Simulation summary

Ru on the Al site at the (101)[010] symmetric tilt grain boundary in θ-CuAl2 (substituted for the most compressed Al atom, one solute atom per 0.92 nm² of grain boundary) was studied in r2SCAN (remark: not checked against measurements; a lower structure of the clean boundary exists), where its segregation energy from a substitutional site in bulk CuAl2 (negative if bound) equals -0.53 eV.